Simulation summary

Ni Σ5(310) GB + Ta was studied in PBE, where its work per unit area to separate the interface into two free surfaces equals 4.20 J/m^2, its GB segregation energy equals -1.11 eV per solute, its embrittling energy equals -0.808 eV per solute and its weakest-bound solute segregation energy equals -1.11 eV. the HfN electrode on a bilayer dielectric of 2.6-nm-thick HfO2 and 0.5-nm-thick SiO2 with 2 carbon and 1 nitrogen atoms in the oxygen plane and 2 of the second-plane sites unoccupied was studied in DFT (PBE), where its work per unit area to separate the interface into two free surfaces equals 5.57 J/m^2. Within PBEsol rigid separation, the MoC-gated HfO2/SiO2 stack (t_HfO2 = 2.2 nm, t_SiO2 = 1 nm, Y ×2 in cap plane, Ta ×3 and Ti ×1 in contact plane) is found to have a work per unit area to separate the interface into two free surfaces of 5.61 J/m^2. CoSi2 on Si, type B, doped to 2.5 × 10²⁰ cm⁻³ was studied in PBE, where its work per unit area to separate the interface into two free surfaces equals 2.79 J/m^2, its Fermi-level depth (in the slab's own bands) equals 0.00 eV, its log10 of the n-type contact resistance-area product equals -8.90 Ω cm² and its log10 of the p-type specific contact resistivity equals -8.89 Ω cm².